Calculated properties

Calculations on Ca1 Pt1 Sr1 Zn1 [F-43m] with SG4 yield a formation energy per atom of -0.35 eV/atom. Calculations on Cd3 S4 Se2 Zn3 [P3m1] with PBEsol yield a formation energy per atom of -0.67 eV/atom. With PET-OMAD-S (machine-learned potential), we obtain for KGeP [R3m] a formation energy per atom of -0.32 eV/atom. Calculations on Al1 Au1 La1 Zn2 [Imm2] with LDA (remark: doubtful: it includes the strain energy of another functional's geometry) yield a formation energy per atom of -0.52 eV/atom. With LAK, we obtain for Hf1 P2 V3 [I4mm] (remark: doubtful: it includes the strain energy of another functional's geometry) a formation energy per atom of -0.87 eV/atom. With HSE06, we obtain for ordered Mg0.2Cd0.8S [I-4] (remark: doubtful: it includes the strain energy of another functional's geometry) a formation energy per atom of -0.90 eV/atom. Calculations on ordered W1.5Mo0.5Ru [P4/mmm] with TM yield a formation energy per atom of 0.23 eV/atom. With r²SCAN, we obtain for Al5 Sb3 Te3 [Pmm2] a formation energy per atom of -0.39 eV/atom. Calculations on ordered In0.4Al0.6As [I-4m2] with PBEsol yield a formation energy per atom of -0.33 eV/atom. With MS2, we obtain for ordered AlP0.5Sb0.5 [I-42d] (remark: doubtful: it includes the strain energy of another functional's geometry) a formation energy per atom of -0.45 eV/atom. Calculations on ordered Mg0.2Zn0.8Se [R3m] with r²SCAN yield a formation energy per atom of -0.96 eV/atom. Calculations on Mo3 V1 [P4/mmm] with MACE-MPA-0 (machine-learned potential) yield a formation energy per atom of -0.10 eV/atom. With PBEsol, we obtain for Bi2 Ga1 In5 P4 [P3m1] a formation energy per atom of -0.04 eV/atom. Calculations on TiZn2Al [P4/mmm] with r²SCAN yield a formation energy per atom of -0.36 eV/atom. Calculations on Al6 Nb1 Ni4 W1 [C2/m] with PET-OMat-S (machine-learned potential) yield a formation energy per atom of -0.37 eV/atom. Calculations on Pt1 Sc3 Zn2 [P-3m1] with HSE06 yield a formation energy per atom of -0.77 eV/atom.